Computed values

Within r2SCAN+rVV10, Hf2ZrS4Te2 [P-3m1] is found to have a volume per atom of 25 Å3/atom.
Y2AlBN4 [P-6m2] (at the lattice parameters of In2AlBN4) was studied in DFT (r2SCAN), where its ⟨dNN⟩ equals 1.840 Å and its mean distance d_avg of the 5 nearest atoms from the Y site equals 2.199 Å.
AlInSe3 [R3m] was studied in rev-vdW-DF2, where its CBM effective mass equals 0.11 m_0.
Fe3Co2Pt6Ni [Amm2] (at 4.5 GPa) was studied in DFT-PBEsol, where its volume per atom equals 13 Å3/atom.
Ca2TeF2 [P-3m1] (-1.5% biaxial strain in the (11-20) plane) was studied in DFT (r2SCAN), where its CBM effective mass equals 0.56 m_0.
Ag2ZnSnS2Te2 [P1] was studied in DFT-PBEsol, where its volume per atom equals 27 Å3/atom.
Within DFT (r2SCAN), CoNi5Al [I4mm] is found to have a magnetic moment per atom of 0.6 Bohr magnetons per atom.
Within DFT (r2SCAN), Mg2Pb3S3Se2 [Imm2] (+2% biaxial (001) strain at constant perpendicular cell length) is found to have a CBM effective mass of 0.29 m_0.
Within DFT (r2SCAN), PbS [I4/mmm] is found to have an optical transition energy (median) of 3.347 eV.
Zn8Sn [I4/mmm] was studied in DFT-PBEsol, where its lowest ω_opt(Γ) (< 0 if imaginary) equals 27.40 cm-1.
Mg2Cd3S3Te2 [R3m] was studied in DFT-PBEsol, where its volume per atom equals 28 Å3/atom.
Hf2Fe2In [P4/mbm] was studied in TM, where its magnetic moment per atom equals 0.6 Bohr magnetons per atom.